Ag1 Cl1 [Cmcm], on the lattice of InCl / HSE06@PBE / calculated min. direct gap 2.898 eV [expt.: unstrained Ag1 Cl1 (Fm-3m): smallest direct gap = 5.15 eV (single crystal, direct transition at zone centre)]
Ni2Al5 [I4/mmm] / DFT-PBEsol / a 2.817 Å / c 24.15 Å / crystallographic density D_x 4.373 g/cm³ / nearest-neighbor distance averaged over all atoms 2.568 Å / shortest center-to-vertex distance in the Al coordination polyhedron 2.458 Å / longest Al–X distance (X = first-shell neighbor) 2.888 Å